Relaxed structures from a DFT study of these cases:
- an O vacancy with added N near the interface of monoclinic HfO2(001) on amorphous SiO2
- an O vacancy near the interface of monoclinic HfO2(001) on amorphous SiO2

They can include metastable forms and reference structures, such as a clean host or a free molecule. Learned potentials proposed many of the starting structures, and made any amorphous part.

A periodic cell (Hf50NO177Si39, charge +2, net moment 1 μB), relaxed in r2SCAN:
267
Lattice="11.4649 0 0 0.1224 11.5557 0 0 0 26.6217" pbc="T T T"
O 0.539 4.07 0.028
O 10.502 1.821 0.051
O 5.983 4.149 0.147
O 2.916 8.634 0.085
O 7.941 8.855 0.133
O 3.493 11.319 0.115
O 1.22 6.72 0.213
O 2.775 2.265 0.504
O 0.598 9.284 0.475
O 7.426 0.277 0.605
O 9.638 5.241 0.583
Hf 5.671 11.355 0.695
O 5.553 6.806 0.793
Hf 3.589 6.761 0.916
Hf 10.006 8.995 0.955
Hf 0.755 2.219 1.198
Hf 7.709 4.526 1.157
Hf 9.124 0.775 1.351
Hf 4.574 3.147 1.442
Hf 2.399 10.072 1.548
Hf 0.145 5.574 1.574
O 8.254 2.734 1.691
O 3.545 4.891 1.744
Hf 6.848 7.959 1.679
O 1.187 0.299 1.758
O 5.824 9.675 1.847
O 10.639 7.344 1.995
O 5.416 1.422 2.352
O 7.771 6.115 2.443
O 10.105 10.68 2.375
O 0.905 3.746 2.53
O 3.288 8.315 2.556
O 10.781 1.734 2.696
O 6.239 4.03 2.716
O 8.605 8.642 2.719
O 3.849 10.927 2.781
O 1.637 6.253 2.858
O 8.125 0.575 3.241
O 3.496 2.832 3.239
O 10.358 5.118 3.246
O 1.234 9.717 3.254
O 5.902 7.564 3.485
Hf 7.101 2.294 3.63
Hf 0.317 11.544 3.632
Hf 2.578 4.622 3.727
Hf 9.505 6.952 3.709
Hf 4.823 9.317 3.747
Hf 3.947 1.011 4.037
Hf 10.851 3.339 4.126
Hf 1.76 7.921 4.13
Hf 8.652 10.306 4.071
Hf 6.302 5.664 4.153
O 1.914 0.762 4.401
O 8.83 3.04 4.429
O 6.639 10.027 4.425
O 4.304 5.378 4.464
O 11.222 7.551 4.57
O 5.851 1.308 5.003
O 10.534 10.54 5.024
O 1.292 3.623 5.099
O 8.206 5.916 5.083
O 3.642 8.235 5.158
O 11.129 1.456 5.31
O 6.572 3.763 5.313
O 4.363 10.713 5.342
O 2.053 6.062 5.429
O 8.941 8.377 5.376
O 3.568 2.025 5.896
O 10.483 4.352 5.944
O 1.353 8.961 5.919
O 8.266 11.284 5.904
O 5.95 6.567 6.043
Hf 1.562 1.725 6.28
Hf 8.474 4.026 6.279
Hf 10.841 8.609 6.345
Hf 6.271 10.94 6.287
Hf 3.919 6.344 6.382
Hf 9.893 0.401 6.687
Hf 5.295 2.722 6.68
Hf 3.095 9.647 6.745
Hf 0.748 5.054 6.793
Hf 7.694 7.336 6.767
O 2.119 11.438 7.032
O 8.947 2.211 7.095
O 4.373 4.522 7.141
O 6.698 9.103 7.09
O 11.291 6.844 7.238
O 6.189 1.029 7.632
O 10.861 10.264 7.638
O 1.636 3.347 7.713
O 8.549 5.617 7.707
O 3.991 7.943 7.771
O 0.074 1.289 7.935
O 6.994 3.578 7.91
O 4.769 10.501 7.929
O 2.439 5.901 8.047
O 9.33 8.169 8.06
O 8.814 0.067 8.509
O 4.274 2.424 8.526
O 1.992 9.297 8.506
O 11.117 4.706 8.621
O 6.658 7.01 8.695
Hf 7.901 1.839 8.884
Hf 5.662 8.789 8.946
Hf 1.068 11.116 8.874
Hf 3.31 4.188 8.973
Hf 10.215 6.514 9.086
Hf 4.678 0.584 9.275
Hf 7.071 5.113 9.262
Hf 0.133 2.888 9.371
Hf 2.48 7.562 9.44
Hf 9.375 9.828 9.364
O 2.682 0.255 9.657
O 7.384 9.53 9.721
O 9.592 2.468 9.859
O 5.103 4.921 9.883
O 0.521 7.112 9.905
O 6.569 0.832 10.237
O 11.256 10.129 10.206
O 1.989 3.165 10.303
O 8.818 5.398 10.352
O 4.424 7.703 10.412
O 0.427 1 10.539
O 7.275 3.306 10.491
O 5.118 10.215 10.507
O 2.789 5.563 10.636
O 9.73 7.904 10.793
O 4.296 1.617 11.058
O 2.122 8.835 11.109
O 8.952 10.957 11.13
O 11.2 3.91 11.245
Hf 2.29 1.202 11.531
Hf 9.163 3.678 11.578
Hf 7.035 10.488 11.586
Hf 4.544 5.904 11.659
Hf 0.158 8.274 11.72
Hf 6.097 2.206 11.78
Hf 10.73 11.547 11.845
N 6.738 6.198 11.884
Hf 3.864 9.461 11.928
Hf 1.496 4.564 12.057
O 3.016 11.13 12.336
O 7.466 8.762 12.362
O 4.969 3.869 12.486
O 1.46 6.834 12.539
Hf 8.589 7.181 12.568
O 10.955 9.83 12.704
O 9.627 1.692 12.772
O 2.519 2.878 12.847
O 7.198 0.708 12.851
O 7.604 3.118 13.011
O 3.964 7.678 13.019
O 0.701 0.654 13.127
O 9.364 5.045 13.064
O 5.458 10.526 13.076
O 3.233 5.371 13.299
O 10.593 7.121 13.313
O 4.769 1.604 13.6
Si 8.239 1.744 13.63
Si 3.971 3.099 13.563
Si 2.661 6.869 13.624
O 0.455 4.742 13.7
Si 10.601 5.589 14.012
Si 5.038 0.057 14.249
O 1.571 9.816 14.261
O 8.212 7.078 14.497
Si 0.844 11.307 14.467
O 10.789 11.084 15.034
O 3.858 3.522 15.07
O 2.216 7.397 15.081
O 3.936 11.023 15.075
O 8.191 1.724 15.247
O 6.157 0.26 15.376
O 10.368 5.368 15.598
Si 1.572 8.816 15.561
O 1.549 0.423 15.703
O 8.935 9.272 15.741
Si 8.311 7.772 15.94
O 11.495 8.719 16.014
Si 10.372 9.907 16.084
Si 6.891 1.413 16.229
Si 2.92 11.127 16.317
O 5.98 2.752 16.411
Si 4.588 3.595 16.504
O 6.828 7.83 16.534
O 2.453 9.603 16.681
O 4.784 5.169 16.784
Si 10.336 5.881 17.141
O 9.18 7.01 17.093
O 3.521 2.978 17.537
O 0.308 6.518 17.525
O 10.376 10.553 17.544
O 3.438 0.333 17.572
O 7.221 0.822 17.693
O 4.601 7.732 17.699
Si 6.094 8.374 17.85
O 6.311 9.965 17.846
Si 4.285 6.157 17.974
O 2.724 5.968 18.247
O 10.068 4.764 18.322
Si 3.086 1.692 18.4
O 1.514 1.674 18.744
Si 7.05 11.122 18.709
Si 1.289 6.408 18.804
Si 10.1 10.678 19.122
O 5.147 5.683 19.256
O 6.674 7.83 19.275
O 8.489 10.711 19.346
O 10.72 0.457 19.629
O 1.393 7.817 19.567
O 3.998 1.738 19.716
Si 10.779 4.462 19.785
O 0.697 5.3 19.817
Si 0.424 1.52 19.942
O 10.777 9.43 19.909
O 5.983 11.412 19.885
O 11.12 2.921 20.069
Si 6.229 6.52 20.107
O 7.505 5.603 20.41
Si 0.766 8.976 20.473
O 1.837 10.204 20.467
Si 4.849 0.8 20.708
O 9.872 4.91 21.055
O 1.246 1.067 21.291
O 5.86 1.732 21.547
O 5.5 6.876 21.523
O 3.724 0.006 21.6
Si 8.392 5.057 21.641
Si 2.236 11.277 21.627
O 5.234 4.232 21.944
O 0.594 8.497 22.022
O 7.768 3.624 22.147
Si 6.263 3.047 22.356
Si 5.028 5.723 22.548
O 8.33 6.149 22.867
O 3.522 5.877 23.05
O 1.749 10.612 23.056
Si 0.786 9.318 23.397
O 6.067 2.582 23.913
O 5.951 5.788 23.889
O 10.814 9.768 23.98
Si 7.342 6.54 24.098
O 10.145 0.669 24.296
O 1.609 4.883 24.335
O 7.09 8.107 24.344
O 11.345 2.94 24.371
Si 3.159 5.241 24.495
O 8.295 10.365 24.48
O 3.623 1.371 24.635
O 1.373 8.362 24.574
O 3.974 3.875 24.826
O 10.564 5.384 24.767
Si 9.822 10.735 24.78
Si 4.796 2.507 24.873
Si 0.302 4.352 25.04
Si 11.125 1.575 25.156
Si 7.28 9.402 25.302
O 8.029 5.943 25.482
O 1.148 1.006 25.646
O 3.504 6.234 25.677
O 5.948 10.198 25.713
Si 9.624 6.145 25.821
Si 2.765 1.051 25.968
O 10.092 7.652 26.015
Si 1.42 8.194 26.17
O 5.277 2 26.382
O 9.963 10.76 26.411

A periodic cell (Hf50NO177Si39, charge +3), relaxed in r2SCAN:
267
Lattice="11.4649 0 0 0.1224 11.5557 0 0 0 26.6217" pbc="T T T"
O 0.527 4.058 0.012
O 10.467 1.823 0.062
O 2.891 8.62 0.065
O 7.939 8.849 0.112
O 3.425 11.292 0.077
O 1.189 6.714 0.195
O 6.087 4.139 0.264
O 2.766 2.266 0.486
O 9.657 5.262 0.547
O 0.592 9.285 0.473
O 7.435 0.24 0.594
Hf 5.665 11.381 0.622
O 5.493 6.998 0.691
Hf 3.584 6.764 0.867
Hf 9.997 9 0.934
Hf 0.763 2.212 1.161
Hf 7.715 4.49 1.167
Hf 9.11 0.775 1.347
Hf 4.679 3.17 1.333
Hf 0.135 5.563 1.538
Hf 2.39 10.072 1.514
Hf 6.823 7.987 1.645
O 1.17 0.286 1.757
O 8.265 2.68 1.766
O 3.6 4.909 1.757
O 5.83 9.716 1.879
O 10.637 7.344 1.993
O 5.453 1.443 2.353
O 7.737 6.152 2.428
O 10.114 10.682 2.384
O 0.906 3.748 2.505
O 3.267 8.33 2.558
O 10.797 1.732 2.701
O 8.606 8.654 2.719
O 6.271 4.024 2.78
O 3.826 10.948 2.779
O 1.629 6.243 2.859
O 3.507 2.825 3.201
O 10.322 5.096 3.215
O 8.112 0.537 3.257
O 1.22 9.707 3.254
O 5.845 7.545 3.458
Hf 7.102 2.271 3.605
Hf 0.31 11.526 3.597
Hf 2.613 4.599 3.663
Hf 9.494 6.942 3.659
Hf 4.811 9.325 3.712
Hf 3.96 1.038 3.988
Hf 10.864 3.333 4.077
Hf 6.299 5.671 4.118
Hf 1.759 7.913 4.099
Hf 8.646 10.293 4.056
O 1.92 0.763 4.399
O 8.845 2.999 4.456
O 4.311 5.318 4.536
O 6.636 9.991 4.461
O 11.212 7.53 4.575
O 5.84 1.286 5.026
O 10.523 10.518 5.036
O 1.284 3.617 5.075
O 8.193 5.901 5.078
O 3.638 8.219 5.171
O 11.121 1.438 5.309
O 6.572 3.747 5.335
O 4.348 10.704 5.347
O 2.061 6.061 5.445
O 8.93 8.364 5.377
O 3.568 2.081 5.903
O 10.483 4.374 5.915
O 1.35 8.97 5.916
O 8.257 11.278 5.929
O 5.954 6.594 6.032
Hf 1.562 1.7 6.214
Hf 8.486 3.996 6.218
Hf 10.843 8.621 6.304
Hf 6.258 10.938 6.262
Hf 3.933 6.34 6.372
Hf 9.889 0.392 6.667
Hf 5.307 2.739 6.669
Hf 0.728 5.074 6.723
Hf 7.698 7.344 6.718
Hf 3.095 9.643 6.716
O 2.116 11.433 7.039
O 8.968 2.206 7.123
O 6.691 9.085 7.114
O 11.315 6.862 7.245
O 4.46 4.583 7.309
O 6.17 1.047 7.653
O 1.609 3.346 7.677
O 8.631 5.635 7.692
O 10.857 10.263 7.651
O 3.997 7.937 7.804
O 0.066 1.287 7.939
O 7.031 3.583 7.889
O 4.771 10.497 7.941
O 2.405 5.904 8.077
O 9.33 8.159 8.078
O 8.821 0.072 8.54
O 2 9.288 8.517
O 4.286 2.453 8.565
O 11.131 4.691 8.616
O 6.588 6.926 8.689
Hf 7.863 1.82 8.854
Hf 3.107 4.078 8.852
Hf 5.664 8.781 8.929
Hf 1.055 11.113 8.86
Hf 10.31 6.527 9.069
Hf 7.319 5.138 9.163
Hf 4.667 0.577 9.278
Hf 9.381 9.82 9.343
Hf 0.031 2.853 9.36
Hf 2.522 7.591 9.425
O 2.669 0.266 9.659
O 7.377 9.536 9.687
O 9.517 2.484 9.901
O 0.603 7.053 9.935
O 11.258 10.098 10.217
O 6.562 0.805 10.267
O 1.876 3.134 10.287
O 8.938 5.385 10.343
O 0.383 0.97 10.532
O 7.164 3.375 10.458
O 4.392 7.683 10.525
O 5.096 10.201 10.508
O 3.21 5.278 10.629
O 9.782 7.898 10.808
O 4.279 1.65 11.054
O 6.39 5.803 11.063
O 2.125 8.875 11.119
O 8.931 10.87 11.172
O 11.182 3.877 11.288
Hf 2.261 1.196 11.515
Hf 9.164 3.684 11.606
Hf 7.007 10.45 11.555
Hf 0.197 8.299 11.7
Hf 6.08 2.206 11.786
Hf 10.707 11.523 11.861
Hf 1.506 4.527 12.033
Hf 4.479 6.047 11.993
Hf 3.856 9.475 11.971
N 6.687 6.348 12.163
O 7.28 8.547 12.174
O 3.044 11.157 12.348
O 1.54 6.748 12.402
O 4.971 3.908 12.567
Hf 8.717 7.222 12.609
O 10.907 9.799 12.717
O 7.189 0.702 12.84
O 9.62 1.679 12.777
O 2.529 2.878 12.82
O 7.621 3.118 12.994
O 0.702 0.642 13.102
O 9.354 5.138 13.076
O 5.49 10.488 13.084
O 3.841 7.725 13.175
O 10.725 7.126 13.318
O 3.178 5.381 13.473
O 4.784 1.578 13.578
Si 8.228 1.727 13.634
Si 3.967 3.058 13.587
O 0.466 4.716 13.679
Si 2.522 6.859 13.707
Si 10.647 5.603 14.029
Si 5.048 0.032 14.25
O 1.506 9.823 14.273
O 8.366 7.336 14.505
Si 0.829 11.338 14.474
O 3.925 10.992 15.037
O 10.758 11.174 15.017
O 3.782 3.395 15.104
O 1.961 7.384 15.101
O 8.162 1.722 15.246
O 6.153 0.237 15.381
O 10.409 5.417 15.606
Si 1.469 8.861 15.606
O 1.563 0.431 15.693
O 8.88 9.454 15.935
Si 8.369 7.902 16.014
O 11.413 8.858 16.108
Si 6.871 1.396 16.248
Si 10.34 10.091 16.174
Si 2.934 11.122 16.303
O 5.949 2.728 16.411
Si 4.544 3.554 16.523
O 6.864 7.796 16.536
O 4.719 5.145 16.711
O 2.447 9.601 16.667
O 9.255 7.09 17.104
Si 10.392 5.942 17.159
O 3.485 0.331 17.531
O 0.366 6.582 17.519
O 3.507 2.968 17.597
O 10.438 10.829 17.581
O 7.206 0.8 17.701
O 4.623 7.699 17.668
O 6.35 9.921 17.848
Si 4.296 6.125 17.945
Si 6.114 8.333 17.857
O 10.122 4.819 18.323
O 2.744 5.963 18.269
Si 3.104 1.645 18.427
Si 7.062 11.089 18.722
O 1.536 1.56 18.77
Si 1.33 6.475 18.82
O 5.201 5.605 19.172
Si 10.131 10.772 19.17
O 6.685 7.769 19.273
O 8.515 10.717 19.349
O 1.48 7.902 19.537
O 4.032 1.679 19.725
O 10.704 0.519 19.806
Si 10.824 4.512 19.798
O 10.839 9.472 19.832
O 0.694 5.422 19.858
O 5.983 11.336 19.89
Si 0.473 1.543 20.008
O 11.251 2.989 20.036
Si 6.24 6.44 20.081
O 7.511 5.52 20.392
Si 0.815 9.039 20.451
O 1.865 10.282 20.481
Si 4.893 0.759 20.73
O 9.884 4.882 21.059
O 1.314 1.129 21.354
O 5.955 1.688 21.501
O 5.467 6.784 21.472
Si 8.402 5.024 21.643
O 3.77 0.008 21.658
Si 2.276 11.315 21.677
O 5.261 4.152 21.947
O 0.609 8.54 21.987
O 7.8 3.599 22.196
Si 6.303 2.984 22.37
Si 5.04 5.647 22.536
O 8.334 6.163 22.818
O 3.537 5.764 23.051
O 1.76 10.624 23.08
Si 0.784 9.332 23.385
O 6.06 2.463 23.9
O 5.975 5.764 23.86
O 10.805 9.776 23.951
Si 7.354 6.54 24.06
O 10.11 0.666 24.293
O 1.662 4.706 24.32
O 7.076 8.104 24.304
O 11.231 2.954 24.369
Si 3.192 5.134 24.504
O 8.283 10.355 24.47
O 3.521 1.374 24.556
O 1.349 8.357 24.557
O 10.642 5.452 24.744
Si 9.81 10.727 24.767
Si 4.788 2.393 24.864
O 4.076 3.832 24.919
Si 0.3 4.335 25.02
Si 11.071 1.585 25.157
Si 7.268 9.383 25.278
O 8.071 5.967 25.424
O 1.104 1.051 25.662
O 3.455 6.183 25.659
O 5.933 10.173 25.694
Si 9.65 6.167 25.788
Si 2.743 1.057 25.941
O 10.11 7.679 26.003
Si 1.392 8.188 26.151
O 5.19 1.791 26.347
O 9.965 10.749 26.399

A periodic cell (Hf50NO177Si39, charge +4, net moment 1 μB), relaxed in r2SCAN:
267
Lattice="11.4649 0 0 0.1224 11.5557 0 0 0 26.6217" pbc="T T T"
O 10.493 1.815 0.029
O 0.54 4.059 0.008
O 5.961 4.125 0.134
O 2.929 8.622 0.074
O 7.945 8.851 0.124
O 3.486 11.304 0.115
O 1.24 6.711 0.214
O 2.773 2.249 0.494
O 0.607 9.27 0.457
O 7.422 0.272 0.589
O 9.64 5.225 0.583
Hf 5.673 11.34 0.647
O 5.577 6.79 0.765
Hf 3.613 6.748 0.865
Hf 10.012 8.983 0.925
Hf 7.697 4.525 1.125
Hf 0.751 2.207 1.164
Hf 9.123 0.767 1.32
Hf 4.557 3.132 1.418
Hf 0.15 5.563 1.546
Hf 2.396 10.056 1.532
O 8.237 2.728 1.681
Hf 6.849 7.959 1.655
O 1.181 0.284 1.755
O 3.551 4.896 1.754
O 5.813 9.67 1.841
O 10.645 7.338 1.992
O 5.411 1.421 2.354
O 7.769 6.109 2.43
O 10.102 10.675 2.37
O 0.903 3.733 2.507
O 3.276 8.302 2.558
O 10.776 1.725 2.676
O 6.23 4.031 2.701
O 8.601 8.634 2.712
O 3.833 10.917 2.794
O 1.612 6.232 2.881
O 8.112 0.559 3.227
O 3.478 2.811 3.225
O 10.35 5.102 3.231
O 1.22 9.698 3.247
O 5.878 7.543 3.462
Hf 7.084 2.277 3.587
Hf 0.305 11.522 3.598
Hf 2.579 4.607 3.706
Hf 9.507 6.935 3.675
Hf 4.812 9.302 3.729
Hf 3.949 1.004 4.019
Hf 8.642 10.299 4.045
Hf 10.854 3.325 4.079
Hf 6.294 5.656 4.121
Hf 1.757 7.909 4.113
O 1.912 0.742 4.404
O 8.826 3.013 4.414
O 6.631 10.006 4.432
O 4.305 5.319 4.518
O 11.216 7.53 4.577
O 5.842 1.292 5.009
O 10.521 10.516 5.021
O 1.276 3.61 5.081
O 8.192 5.899 5.07
O 3.641 8.216 5.171
O 11.114 1.434 5.294
O 6.56 3.745 5.295
O 2.063 6.048 5.446
O 8.93 8.364 5.37
O 4.353 10.701 5.35
O 3.562 2.059 5.907
O 10.475 4.352 5.914
O 1.35 8.963 5.917
O 8.255 11.271 5.908
O 5.952 6.578 6.022
Hf 1.549 1.69 6.229
Hf 8.478 3.992 6.21
Hf 10.838 8.617 6.314
Hf 6.262 10.93 6.269
Hf 3.932 6.333 6.383
Hf 9.884 0.387 6.666
Hf 5.303 2.733 6.668
Hf 0.718 5.067 6.739
Hf 7.695 7.339 6.719
Hf 3.092 9.638 6.731
O 2.114 11.426 7.038
O 8.953 2.197 7.097
O 6.685 9.079 7.099
O 11.311 6.856 7.24
O 4.453 4.572 7.292
O 6.164 1.038 7.638
O 10.854 10.26 7.644
O 1.608 3.336 7.678
O 8.627 5.624 7.676
O 3.995 7.927 7.801
O 0.06 1.282 7.929
O 7.024 3.579 7.867
O 4.77 10.488 7.941
O 2.404 5.894 8.071
O 9.329 8.154 8.07
O 8.813 0.068 8.525
O 2 9.283 8.52
O 4.292 2.453 8.56
O 11.134 4.689 8.612
O 6.592 6.924 8.676
Hf 7.859 1.817 8.851
Hf 3.107 4.072 8.859
Hf 5.66 8.775 8.939
Hf 1.051 11.109 8.868
Hf 10.307 6.526 9.076
Hf 7.318 5.131 9.157
Hf 4.661 0.573 9.281
Hf 9.376 9.817 9.347
Hf 0.03 2.849 9.366
Hf 2.523 7.583 9.436
O 2.663 0.268 9.655
O 7.373 9.533 9.681
O 9.511 2.487 9.885
O 0.603 7.046 9.934
O 11.256 10.097 10.214
O 6.559 0.809 10.257
O 1.878 3.136 10.287
O 8.942 5.375 10.321
O 7.157 3.376 10.443
O 0.379 0.97 10.529
O 4.401 7.688 10.518
O 5.095 10.205 10.508
O 3.214 5.289 10.619
O 9.78 7.893 10.802
O 4.275 1.647 11.05
O 6.397 5.81 11.056
O 2.126 8.866 11.12
O 8.928 10.875 11.159
O 11.18 3.87 11.283
Hf 2.257 1.198 11.522
Hf 9.164 3.686 11.605
Hf 7.004 10.456 11.557
Hf 0.194 8.293 11.706
Hf 6.076 2.208 11.784
Hf 10.703 11.522 11.865
Hf 1.503 4.528 12.043
Hf 4.485 6.04 11.995
Hf 3.858 9.474 11.976
N 6.692 6.356 12.156
O 7.279 8.559 12.176
O 3.04 11.154 12.341
O 1.536 6.744 12.404
O 4.969 3.912 12.56
Hf 8.713 7.236 12.631
O 10.893 9.793 12.712
O 7.19 0.706 12.831
O 9.617 1.685 12.765
O 2.53 2.879 12.823
O 7.619 3.121 12.983
O 0.702 0.638 13.098
O 9.349 5.145 13.068
O 5.488 10.497 13.082
O 3.844 7.717 13.168
O 10.724 7.127 13.324
O 3.174 5.377 13.467
O 4.784 1.585 13.576
Si 8.228 1.732 13.63
Si 3.969 3.064 13.593
O 0.454 4.71 13.677
Si 2.523 6.858 13.706
Si 10.639 5.602 14.035
Si 5.051 0.039 14.255
O 1.506 9.822 14.267
O 8.362 7.34 14.519
Si 0.832 11.338 14.475
O 3.929 10.998 15.04
O 10.761 11.173 15.014
O 3.795 3.417 15.106
O 1.966 7.385 15.099
O 8.168 1.732 15.239
O 6.161 0.248 15.378
O 10.401 5.415 15.61
Si 1.473 8.862 15.604
O 1.566 0.434 15.689
O 8.886 9.459 15.94
Si 8.373 7.909 16.031
O 11.416 8.856 16.104
Si 6.878 1.408 16.247
Si 10.347 10.092 16.176
Si 2.935 11.126 16.307
O 5.956 2.739 16.406
Si 4.553 3.566 16.53
O 6.867 7.816 16.549
O 4.737 5.153 16.735
O 2.449 9.604 16.664
O 9.261 7.092 17.113
Si 10.393 5.94 17.167
O 3.477 0.335 17.538
O 0.377 6.566 17.516
O 3.513 2.972 17.595
O 10.455 10.827 17.584
O 7.215 0.817 17.701
O 4.624 7.715 17.675
O 6.329 9.955 17.843
Si 6.108 8.365 17.859
Si 4.311 6.14 17.962
O 10.12 4.825 18.339
O 2.761 5.966 18.288
Si 3.1 1.654 18.43
Si 7.064 11.107 18.72
O 1.532 1.577 18.777
Si 1.337 6.468 18.822
O 5.226 5.644 19.195
Si 10.132 10.773 19.169
O 6.69 7.823 19.28
O 8.516 10.718 19.338
O 1.471 7.898 19.536
O 4.025 1.686 19.73
O 10.703 0.52 19.808
Si 10.828 4.517 19.81
O 10.83 9.472 19.843
O 0.705 5.415 19.861
O 6.002 11.366 19.903
Si 0.468 1.548 20.013
O 11.24 2.99 20.058
Si 6.262 6.495 20.092
O 7.544 5.597 20.419
Si 0.808 9.034 20.45
O 1.86 10.275 20.483
Si 4.886 0.767 20.734
O 9.901 4.902 21.082
O 1.309 1.125 21.36
O 5.917 1.704 21.54
O 5.495 6.838 21.49
O 3.766 0.005 21.658
Si 8.418 5.045 21.655
Si 2.273 11.311 21.671
O 5.251 4.196 21.922
O 0.61 8.534 21.992
O 7.792 3.615 22.163
Si 6.291 3.026 22.349
Si 5.033 5.687 22.518
O 8.344 6.131 22.889
O 3.524 5.836 23.016
O 1.766 10.621 23.084
Si 0.803 9.319 23.386
O 6.068 2.567 23.908
O 5.944 5.76 23.871
O 10.83 9.75 23.988
Si 7.332 6.508 24.098
O 10.141 0.655 24.279
O 11.361 2.923 24.347
O 1.596 4.903 24.324
O 7.085 8.075 24.348
Si 3.157 5.215 24.461
O 8.3 10.342 24.467
O 3.624 1.337 24.625
O 1.385 8.342 24.556
O 3.948 3.841 24.818
O 10.543 5.355 24.757
Si 9.827 10.721 24.762
Si 4.79 2.484 24.852
Si 0.299 4.34 25.015
Si 11.121 1.563 25.131
Si 7.285 9.379 25.28
O 8.011 5.913 25.501
O 3.519 6.207 25.648
O 1.14 0.999 25.654
O 5.949 10.174 25.695
Si 9.613 6.118 25.812
Si 2.761 1.032 25.954
O 10.09 7.623 26.016
Si 1.433 8.181 26.148
O 5.267 1.976 26.371
O 9.961 10.753 26.402
